| crystal | case | method | remark | Fermi level position above the GaAs VBM where the stable charge state changes between +1 and 0 [eV] |
|---|---|---|---|---|
| near-interface oxygen vacancy in the Al$_2$O$_3$/Ga-terminated GaAs(001) stack | 4.7 Å into the amorphous Al2O3 from interface 2, the lower cation-terminated (001) face of GaAs against Al2O3, at a site bonded to 4 Al | r2SCAN | one site in one model; a metastable level in HSE06; the same calculation in HSE06 missed its lab check | 0.75 |